Calculated properties

- In2AlCu2Ni2 [Amm2]: r²SCAN (remark: doubtful: the cell and its end members may not have kept one structure) mixing energy relative to Ni2Cu2Al3 and Ni2Cu2In3 in the I4mm structure 44.64 meV atom⁻¹